Crystal & System & Functional & Remark & Result \\
\hline
amorphous SiO2 & one CH4 molecule, at one cell's lowest site, centred 3.24 Å from the nearest atom of the undisturbed glass, closest contact H to O 2.65 Å, at rest & r2SCAN+rVV10 & a learned potential made the glass & net molecular charge (Bader) 0.01 e; longest molecular bond length 1.092 Å; maximum host-atom displacement 0.05 Å; deformation energy of the glass 0.00 eV \\
OSG (SiCOH) with two methyl groups per three Si atoms (modeled as Si$_{27}$C$_{18}$O$_{45}$H$_{54}$) & one Cl2 molecule, at one cell's lowest site, centred 1.96 Å from the nearest atom of the undisturbed glass, closest contact Cl to H 2.74 Å, at rest & r2SCAN+rVV10 & the glass is a bond-switching model; for the intact gas, which may also react with the glass & net molecular charge (Bader) -0.02 e; bond distance within the molecule 1.993 Å; maximum host-atom displacement 0.91 Å; deformation energy of the glass 0.16 eV \\